DFT results

[DFT-r2SCAN] Cr2Fe3GaGe (#65): net magnetic moment = 0.40 μB/atom
[DFT-r2SCAN] Li3ZnInS4 (Pc): net magnetic moment = 0.00 μB/atom
[DFT-r2SCAN] CsY2CuS4 (#63): net magnetic moment = 0.00 μB/atom
[r2SCAN+rVV10] VOF3 (Cc): net magnetic moment = 0.00 μB/atom
[DFT-r2SCAN] KTbS2 (#166) (remark: 4f moments left out): net magnetic moment = 0.00 μB/atom
[DFT-r2SCAN] LiBa2Pt2 (#15): net magnetic moment = 0.00 μB/atom
[DFT-r2SCAN] B2SeS (#156): net magnetic moment = 0.00 μB/atom
[DFT-r2SCAN] KSb4F13 (I-4): net magnetic moment = 0.00 μB/atom